Calculated properties

We ran DFT-HSE06 on the (N_Si–Pt_Si) defect complex in diamond cubic Si [Fd3̄m, no. 227] (charge 0, spin 1/2, about C1 symmetry, nucleus: Si with 4 Si at 2.35 to 2.38 Å, 3.81 Å from the atom with the most spin) (remark: this charge is never the stable one; the isotropic part lacks core polarization) and found that its isotropic ²⁹Si hyperfine coupling a is -36.8 MHz and its axial ²⁹Si hyperfine coupling b (A∥ = a + 2b) is -4.17 MHz.